Simulation summary

At the r2SCAN level, a Zn atom (bonded to 3 O and 1 H; to 4 O without the defect; 1.67 Å from the defect) at an O vacancy holding two H (charge 0; as two H on metals; the missing O was bonded to 4 Zn; nearest metals Zn at 1.8 Å, Zn at 2.1 Å, Zn at 2.4 Å, Zn at 2.8 Å and Ga at 3.4 Å) in amorphous In-Ga-Zn oxide (In:Ga:Zn = 1:3:6) (remark: not checked against measurements; a learned potential made the glass; with the core hole its sign may differ) shows an initial-state chemical shift of the Zn 1s binding energy from its mean in the defect-free film of 0.42 eV and an initial-state zinc 1s core-electron binding energy minus that of the same atom without the defect of 0.70 eV. According to r2SCAN, a Zn atom (bonded to 4 O; 3.16 Å from the defect) at interstitial H (charge -1; as H on metal; nearest metals In at 1.8 Å, In at 1.9 Å, Zn at 2.9 Å, Zn at 3.0 Å and Zn at 3.2 Å) in amorphous indium-zinc oxide (1:1 In:Zn) (remark: not checked against measurements; a learned potential made the glass; usually not the lowest form at this charge; without the cell's charged background, about 0.2 eV higher per unit of positive charge; with the core hole its sign may differ) has an initial-state chemical shift of the Zn 1s binding energy from its mean in the defect-free film of 0.53 eV and an initial-state zinc 1s core-electron binding energy minus that of the same atom without the defect of -0.14 eV.